Q: What does DD-RSH-CAM give for Pb<sub>3</sub>GeO<sub>4</sub> [I4mm]?
A: The calculated energy band gap is 2.42 eV.

Task: estimate the HISS result for CsSrBiBr<sub>6</sub> [P312] (+0.8% biaxial strain in the (11-20) plane).
Answer: calculated energy band gap 4.81 eV

Q: What does DFT (r2SCAN) give for Ti<sub>7</sub>Au [P4/mmm]?
A: The calculated energy band gap is 0.00 eV.

Q: What does DFT-PBEsol give for MnFeF6 [R-3] (remark: not the ground state)?
A: The calculated energy band gap is 0.00 eV.